Simulation summary

According to r2SCAN, Hf7B4C4 (space group Immm, orthorhombic) has a permittivity at 633 nm (ε1) of 11 and a permittivity at 633 nm (ε2) of 15. According to r2SCAN, VFe4Rh (space group Cmmm) has a permittivity at 633 nm (ε1) of 6.7 and a permittivity at 633 nm (ε2) of 26. According to r2SCAN, La2Ir2Sn (space group Immm, orthorhombic) has a permittivity at 633 nm (ε1) of 1.5 and a permittivity at 633 nm (ε2) of 15. At the r2SCAN level, ScZr6Zn (space group Amm2) shows a permittivity at 633 nm (ε1) of -2.9 and a permittivity at 633 nm (ε2) of 25. According to r2SCAN, Mg3IrAl3Si2 (space group P-62m, hexagonal) has a permittivity at 633 nm (ε1) of 9.1 and a permittivity at 633 nm (ε2) of 21. At the r2SCAN level, Nb3ZnN (space group Cmcm, orthorhombic) shows a permittivity at 633 nm (ε1) of 3.6 and a permittivity at 633 nm (ε2) of 27. According to r2SCAN, Fe2NiSi (space group I4/mmm, tetragonal) has a permittivity at 633 nm (ε1) of -5.7 and a permittivity at 633 nm (ε2) of 22. At the r2SCAN level, BaRh2In2 (space group Fddd, orthorhombic) shows a permittivity at 633 nm (ε1) of -2.7 and a permittivity at 633 nm (ε2) of 16. At the r2SCAN level, Ti4SnC2 (space group R-3m, rhombohedral) shows a permittivity at 633 nm (ε1) of 1.7 and a permittivity at 633 nm (ε2) of 14. At the r2SCAN level, Au8In (space group I4/mmm, tetragonal) shows a permittivity at 633 nm (ε1) of -12 and a permittivity at 633 nm (ε2) of 3.6. According to r2SCAN, TiAs2 (space group C2/m, monoclinic) has a permittivity at 633 nm (ε1) of 6.2 and a permittivity at 633 nm (ε2) of 20. According to r2SCAN, TiMoNi6 (space group Pmm2) has a permittivity at 633 nm (ε1) of 4.4 and a permittivity at 633 nm (ε2) of 38. At the r2SCAN level, La3RuPd2 (space group Cmmm, orthorhombic) shows a permittivity at 633 nm (ε1) of -1.0 and a permittivity at 633 nm (ε2) of 24. At the r2SCAN level, Hf6Rh5Pd (space group Immm, orthorhombic) shows a permittivity at 633 nm (ε1) of -6.5 and a permittivity at 633 nm (ε2) of 9.0. According to r2SCAN, Y2PtAl8 (space group P4/mmm, tetragonal) has a permittivity at 633 nm (ε1) of 4.6 and a permittivity at 633 nm (ε2) of 24. At the r2SCAN level, YCo3Si7 (space group R-3c, rhombohedral) shows a permittivity at 633 nm (ε1) of 19 and a permittivity at 633 nm (ε2) of 24. At the r2SCAN level, Sr2CaPd8Pt (space group R-3m, rhombohedral) shows a permittivity at 633 nm (ε1) of -6.4 and a permittivity at 633 nm (ε2) of 19. At the r2SCAN level, Sr3Ag2In3 (space group Cmcm, orthorhombic) shows a permittivity at 633 nm (ε1) of -7.9 and a permittivity at 633 nm (ε2) of 14. At the r²SCAN+rVV10 level, CuNb2S4 (space group P3m1) shows a permittivity at 633 nm (ε1) of 15 and a permittivity at 633 nm (ε2) of 6.6. At the r2SCAN level, BaAu3Al4 (space group P4/mmm, tetragonal) shows a permittivity at 633 nm (ε1) of -8.5 and a permittivity at 633 nm (ε2) of 10. At the r2SCAN level, Sc6RuAs2 (space group P-62m, hexagonal) shows a permittivity at 633 nm (ε1) of -0.08 and a permittivity at 633 nm (ε2) of 11. According to r2SCAN, Co3Ge (space group Pm-3m, cubic) has a permittivity at 633 nm (ε1) of -4.9 and a permittivity at 633 nm (ε2) of 18. According to r2SCAN, Ra2CeIrO6 (space group Fm-3m, cubic) has a permittivity at 633 nm (ε1) of 3.1 and a permittivity at 633 nm (ε2) of 3.1. According to r2SCAN, Sr2Ir2Ge (space group C2/c, monoclinic) has a permittivity at 633 nm (ε1) of 6.7 and a permittivity at 633 nm (ε2) of 15. According to r2SCAN, Mn2WGa (space group Fm-3m, cubic) has a permittivity at 633 nm (ε1) of 11 and a permittivity at 633 nm (ε2) of 19. At the r2SCAN level, Mg8PtSi2 (space group C2/m, monoclinic) shows a permittivity at 633 nm (ε1) of 4.8 and a permittivity at 633 nm (ε2) of 30. According to r2SCAN, La15Mg4In (space group P4/mmm, tetragonal) has a permittivity at 633 nm (ε1) of -17 and a permittivity at 633 nm (ε2) of 22. At the r2SCAN level, YAuIn2 (space group I4/mmm, tetragonal) shows a permittivity at 633 nm (ε1) of -18 and a permittivity at 633 nm (ε2) of 21. At the r2SCAN level, Ca3Ag2Ga9 (space group Immm) shows a permittivity at 633 nm (ε1) of -4.4 and a permittivity at 633 nm (ε2) of 36. At the r2SCAN level, SrAu4In4 (space group P42/nmc) shows a permittivity at 633 nm (ε1) of -13 and a permittivity at 633 nm (ε2) of 18. At the r2SCAN level, Sr3Ca2Al9 (space group R-3m) shows a permittivity at 633 nm (ε1) of 0.52 and a permittivity at 633 nm (ε2) of 20. At the r2SCAN level, Ta2Ru5Rh (space group Pbam) shows a permittivity at 633 nm (ε1) of -1.6 and a permittivity at 633 nm (ε2) of 23.